First-principles data

Task: estimate the HISS + transition-state theory with a kT/h prefactor result for a regular oxygen atom near the interface of Si₄O₅N₂ on silicon(001) (0.5 Å into the amorphous Si4O5N2 from interface 2, total charge +1, reaction: H in a bond of the channel → H on the interface's O) (remark: one path at one site in one model; not checked against measurements).
Answer: log10 of the zero-point-corrected forward rate per second (at 125 °C) -8.0, log10 of the zero-point-corrected forward rate per second (at 400 °C) 0.7, log10 of the zero-point-corrected reverse rate per second (at 125 °C) 0.1 and log10 of the zero-point-corrected reverse rate per second (at 400 °C) 5.6

Q: What does RPBE + transition-state theory with a kT/h prefactor give for a normal Al–O bond near the interface of SiO₂ with the polar faces of Al₀.₂₅Ga₀.₇₅N (0.1 Å into the amorphous SiO2 from interface 1, the metal face, (0001), of Al0.25Ga0.75N against SiO2, total charge 0, reaction: Al-O + H2O → Al-OH + H-O) (remark: one path at one site in one model; may include a change elsewhere in the stack; not checked against measurements)?
A: The log10 of the zero-point-corrected forward rate per second (at 125 °C) is -15.6, the log10 of the zero-point-corrected forward rate per second (at 400 °C) is -3.7, the log10 of the zero-point-corrected reverse rate per second (at 125 °C) is 11.0 and the log10 of the zero-point-corrected reverse rate per second (at 400 °C) is 12.0.

Q: What does HISS + transition-state theory with a kT/h prefactor give for O-vacancy defect near the interface of an amorphous La₂O₃ film on amorphous SiO₂ (5.9 Å into the amorphous SiO2 from interface 1, total charge 0, reaction: Si-Si + HF → Si-F + H-Si) (remark: one path at one site in one model; an end point may not be fully relaxed; not checked against measurements)?
A: The log10 of the zero-point-corrected forward rate per second (at 125 °C) is 0.5, the log10 of the zero-point-corrected forward rate per second (at 400 °C) is 5.8, the log10 of the zero-point-corrected reverse rate per second (at 125 °C) is -23.2 and the log10 of the zero-point-corrected reverse rate per second (at 400 °C) is -8.2.

Q: What does r2SCAN+rVV10 + transition-state theory with a kT/h prefactor give for an O vacancy near the interface of amorphous HfO2 on amorphous SiO2 (model 2) (2.6 Å into the amorphous HfO2 from interface 1, total charge 0, reaction: the O vacancy + H2 → 2 H on its cations) (remark: one path at one site in one model; not checked against measurements)?
A: The log10 of the zero-point-corrected forward rate per second (at 125 °C) is 5.7 and the log10 of the zero-point-corrected forward rate per second (at 400 °C) is 8.9.

Q: What does HSE06 + transition-state theory with a kT/h prefactor give for an O3≡Si• dangling bond near the SiO₂/Si(110) interface (4.3 Å into the amorphous SiO2 from interface 2, total charge 0, reaction: Si-H + HF → Si-F + H2) (remark: one path at one site in one model; the reactants have a lower arrangement; not checked against measurements)?
A: The log10 of the zero-point-corrected forward rate per second (at 125 °C) is -2.2 and the log10 of the zero-point-corrected forward rate per second (at 400 °C) is 4.2.

Q: What does r2SCAN + transition-state theory with a kT/h prefactor give for a Ge dangling bond (backed by three Ge) near the interface of HfO2 on Ge(001) (0.7 Å into the Ge from interface 2, the lower (001) face of Ge against HfO2, total charge 0, reaction: Ge-H + H2O → Ge-OH + H2) (remark: one path at one site in one model; may include a change elsewhere in the stack; not checked against measurements)?
A: The log10 of the zero-point-corrected forward rate per second (at 125 °C) is -2.7, the log10 of the zero-point-corrected forward rate per second (at 400 °C) is 3.9, the log10 of the zero-point-corrected reverse rate per second (at 125 °C) is -7.9 and the log10 of the zero-point-corrected reverse rate per second (at 400 °C) is 0.8.

Q: What does HISS + transition-state theory with a kT/h prefactor give for a Si dangling bond bonded to two Si atoms and one Ge atom near the SiO₂/strained Si₀.₇₅Ge₀.₂₅(110) interface, Si₀.₇₅Ge₀.₂₅ at the in-plane lattice constant of Si (0.8 Å into the Si0.75Ge0.25 from interface 2, total charge 0, reaction: Si-H → bare Si + H in a nearby bond) (remark: one path at one site in one model; more than one step, with one saddle converged; the same calculation in HSE06 missed its lab check)?
A: The log10 of the zero-point-corrected forward rate per second (at 125 °C) is -24.3 and the log10 of the zero-point-corrected forward rate per second (at 400 °C) is -8.9.

Q: What does r2SCAN + transition-state theory with a kT/h prefactor give for an O vacancy near the o-Hf₀.₅Zr₀.₅O₂(100)/a-Al₂O₃ interface (2.3 Å into the amorphous Al2O3 from interface 1, total charge 0, reaction: the O vacancy + H2 → 2 H on its cations) (remark: one path at one site in one model; not checked against measurements)?
A: The log10 of the zero-point-corrected forward rate per second (at 125 °C) is 3.3, the log10 of the zero-point-corrected forward rate per second (at 400 °C) is 7.5, the log10 of the zero-point-corrected reverse rate per second (at 125 °C) is -13.1 and the log10 of the zero-point-corrected reverse rate per second (at 400 °C) is -2.2.

Q: What does r2SCAN + transition-state theory with a kT/h prefactor give for a near-interface O vacancy in the nitrided SiO₂/4H-SiC system on the polar (0001) and (000-1) faces (0.6 Å into the amorphous SiO2 from interface 2, the C face, (000-1), of 4H-SiC against nitrided SiO2, total charge 0, reaction: Si-C + H2 → Si-H + H-C) (remark: one path at one site in one model; may include a change elsewhere in the stack; the reactants have a lower arrangement; not checked against measurements)?
A: The log10 of the zero-point-corrected forward rate per second (at 125 °C) is -11.9 and the log10 of the zero-point-corrected forward rate per second (at 400 °C) is -1.6.

Task: estimate the HISS + transition-state theory with a kT/h prefactor result for a Si dangling bond (backed by three Si, a centre of the Pb family) near the interface of HfO₂ on SiO₂ on Si(110) (0.8 Å into the Si from interface 4, the lower (110) face of Si against SiO2, total charge 0, reaction: Si• + H2 → Si-H + H) (remark: one path at one site in one model; the released atom ends up bonded, not free; the same calculation in HSE06 missed its lab check).
Answer: log10 of the zero-point-corrected forward rate per second (at 125 °C) 4.0, log10 of the zero-point-corrected forward rate per second (at 400 °C) 7.9, log10 of the zero-point-corrected reverse rate per second (at 125 °C) 4.3 and log10 of the zero-point-corrected reverse rate per second (at 400 °C) 8.1

Task: estimate the HSE06 + transition-state theory with a kT/h prefactor result for the Si dangling bond with one back bond each to Ge, O and Si near the SiO₂/Si₀.₅Ge₀.₅(001) interface (Si₀.₅Ge₀.₅ strained to Si) (0.7 Å into the Si0.5Ge0.5 from interface 2, total charge 0, reaction: Si-H + H′2 → Si-H′ + HH′) (remark: one path at one site in one model; the reactants have a lower arrangement; this method missed its lab check).
Answer: log10 of the zero-point-corrected forward rate per second (at 125 °C) -6.2 and log10 of the zero-point-corrected forward rate per second (at 400 °C) 1.9

Q: What does r2SCAN+rVV10 + transition-state theory with a kT/h prefactor give for an As dangling bond (backed by one As, one Ga and one In) near the interface of Al2O3 on As-terminated In0.5Ga0.5As(001) (1.4 Å into the In0.5Ga0.5As from interface 2, the lower As-terminated (001) face of In0.5Ga0.5As against Al2O3, total charge 0, reaction: among the atoms of As-H + HCl, a step that breaks As-H, As-H and Ga-As and forms As-As and H-H) (remark: one path at one site in one model; a more direct path may be much lower; not checked against measurements)?
A: The log10 of the zero-point-corrected forward rate per second (at 125 °C) is -7.8, the log10 of the zero-point-corrected forward rate per second (at 400 °C) is 0.9, the log10 of the zero-point-corrected reverse rate per second (at 125 °C) is 4.0 and the log10 of the zero-point-corrected reverse rate per second (at 400 °C) is 7.9.